First-principles data

At the RPBE//r²SCAN+rVV10 level, the etch step (*Si)2(*SiI)SiI + Br(g) → (*Si)2SiIBr + *SiI• (Br• breaking the Si-Si dimer bond) on mono-I-terminated Si(100)-(2×1) (one I bonded to each dimer atom) (1.18 nm² cell) (remark: r2SCAN+rVV10 missed its lab check on barriers; includes the strain of a crowded layer; semilocal DFT tends to lower or remove radicals' barriers; without the halogen atom's spin-orbit coupling) shows a transition-state energy (relative to the separated reactants) of 1.03 eV.